Task: estimate the LAK result for Zr3Te in I-4 (r2SCAN structure).
Answer: vF (Fermi-surface average) 1.80 ×10⁵ m/s

Task: estimate the GGA-PBEsol result for ψ-In2Au3 (at the r2SCAN equilibrium geometry) (remark: the lattice has imaginary phonons at 295 K in one or more functionals).
Answer: vF (Fermi-surface average) 11.7 ×10⁵ m/s

Task: estimate the HSE06 hybrid DFT result for Ir3Zr5 in #193 (at the r2SCAN equilibrium geometry).
Answer: vF (Fermi-surface average) 3.18 ×10⁵ m/s

Task: estimate the HSE06 hybrid DFT result for CoHf2P in #11 (geometry optimized at the r²SCAN level, axis convention b < a < c).
Answer: vF (Fermi-surface average) 4.80 ×10⁵ m/s

Task: estimate the HSE06 hybrid DFT result for AuLi2Ge in #216 (at the r2SCAN equilibrium geometry).
Answer: vF (Fermi-surface average) 11.7 ×10⁵ m/s

Task: estimate the LAK result for NiPt2Ge in #69 (structure optimized with r2SCAN, axes chosen so that c > b > a).
Answer: vF (Fermi-surface average) 2.78 ×10⁵ m/s

Q: What does r²SCAN + spin-orbit coupling give for ZrTi2Ni9 in R-3m (r2SCAN structure)?
A: The vF (Fermi-surface average) is 3.76 ×10⁵ m/s.

Task: estimate the r²SCAN + spin-orbit coupling result for Mo3TlTe3 in #176 (at the r2SCAN equilibrium geometry) (remark: without dispersion, so weakly bound layers or chains may lie too far apart; its Fermi surface is small, so slight doping could change this greatly).
Answer: vF (Fermi-surface average) 6.28 ×10⁵ m/s

Task: estimate the HSE06 hybrid DFT result for Re2P in Pnma (r2SCAN structure, axes b < a < c).
Answer: vF (Fermi-surface average) 5.97 ×10⁵ m/s

Task: estimate the GGA-PBEsol result for SrPd2As2 in I4/mmm (r2SCAN structure).
Answer: vF (Fermi-surface average) 6.88 ×10⁵ m/s

Task: estimate the HSE06 hybrid DFT result for KGa in Pnma (r2SCAN structure, axes b < c < a) (remark: this method found a gap on its coarse mesh, which may be false).
Answer: vF (Fermi-surface average) 5.92 ×10⁵ m/s

Q: What does HSE06 hybrid DFT give for Pd2CaAs2 in #139 (at the r2SCAN equilibrium geometry)?
A: The vF (Fermi-surface average) is 8.39 ×10⁵ m/s.

Q: What does r2SCAN meta-GGA give for Re3N in #187 (at the r2SCAN equilibrium geometry)?
A: The vF (Fermi-surface average) is 6.77 ×10⁵ m/s.

Q: What does r2SCAN meta-GGA give for La4Si4I3 in C2/m (r2SCAN structure, axes b < c < a) (remark: without dispersion, so weakly bound layers or chains may lie too far apart)?
A: The vF (Fermi-surface average) is 4.10 ×10⁵ m/s.

Task: estimate the GGA-PBEsol result for hcp zinc metal in #194 (at the r2SCAN equilibrium geometry).
Answer: vF (Fermi-surface average) 15.8 ×10⁵ m/s

Task: estimate the LAK result for Cu2TiAl in Fm-3m (r2SCAN structure).
Answer: vF (Fermi-surface average) 5.62 ×10⁵ m/s

Task: estimate the LAK result for Sn3PtBa in #107 (at the r2SCAN equilibrium geometry).
Answer: vF (Fermi-surface average) 7.93 ×10⁵ m/s

Q: What does r2SCAN meta-GGA give for Sc5Si3 in #193 (at the r2SCAN equilibrium geometry)?
A: The vF (Fermi-surface average) is 2.20 ×10⁵ m/s.

Q: What does GGA-PBEsol give for Ta3Bi2S6 in #193 (at the r2SCAN equilibrium geometry)?
A: The vF (Fermi-surface average) is 4.34 ×10⁵ m/s.

Task: estimate the r2SCAN meta-GGA result for NaSn5 in P-421m (r2SCAN structure).
Answer: vF (Fermi-surface average) 11.9 ×10⁵ m/s

Q: What does r²SCAN + spin-orbit coupling give for hafnium(III) iodide in #193 (at the r2SCAN equilibrium geometry) (remark: without dispersion, so weakly bound layers or chains may lie too far apart)?
A: The vF (Fermi-surface average) is 6.46 ×10⁵ m/s.

Task: estimate the r²SCAN + spin-orbit coupling result for Ni2La2I in #187 (at the r2SCAN equilibrium geometry) (remark: without dispersion, so weakly bound layers or chains may lie too far apart).
Answer: vF (Fermi-surface average) 2.59 ×10⁵ m/s

Task: estimate the HSE06 hybrid DFT result for Ir5Mg2GeB2 in #127 (at the r2SCAN equilibrium geometry).
Answer: vF (Fermi-surface average) 9.49 ×10⁵ m/s

Q: What does r2SCAN meta-GGA give for Heusler LuCu2In in Fm-3m (r2SCAN structure)?
A: The vF (Fermi-surface average) is 7.90 ×10⁵ m/s.

Task: estimate the r2SCAN meta-GGA result for Ni3ZnB2 in C2/m (r2SCAN structure, axes b < c < a).
Answer: vF (Fermi-surface average) 4.35 ×10⁵ m/s

Task: estimate the HSE06 hybrid DFT result for NiNbB in #63 (r²SCAN meta-GGA geometry, axes labelled b, a, c from longest to shortest).
Answer: vF (Fermi-surface average) 4.47 ×10⁵ m/s

Q: What does HSE06 hybrid DFT give for Nb5B6 in #65 (r²SCAN geometry, a < c < b setting)?
A: The vF (Fermi-surface average) is 7.38 ×10⁵ m/s.

Task: estimate the r2SCAN meta-GGA result for Bi3Rh in #62 (geometry optimized at the r²SCAN level, axis convention b < a < c) (remark: without dispersion, so weakly bound layers or chains may lie too far apart).
Answer: vF (Fermi-surface average) 4.96 ×10⁵ m/s

Task: estimate the r²SCAN + spin-orbit coupling result for palladium triphosphide in #204 (at the r2SCAN equilibrium geometry).
Answer: vF (Fermi-surface average) 3.08 ×10⁵ m/s

Q: What does LAK give for Hf3Ni2Si3 in Cmcm (r2SCAN structure, axes a < b < c)?
A: The vF (Fermi-surface average) is 4.25 ×10⁵ m/s.

Q: What does r2SCAN meta-GGA give for Li2CdPb in F-43m (r2SCAN structure) (remark: the lattice has imaginary phonons at 295 K in one or more functionals)?
A: The vF (Fermi-surface average) is 8.37 ×10⁵ m/s.

Task: estimate the r2SCAN meta-GGA result for V3S in I-42m (r2SCAN structure).
Answer: vF (Fermi-surface average) 1.64 ×10⁵ m/s